Q: What does r²SCAN give for YSc2MgN (P4/mmm)?
A: The minimum Sc–N interatomic distance is 2.27 Å, the minimum Y–N interatomic distance is 2.43 Å and the minimum Y–Mg interatomic distance is 3.20 Å.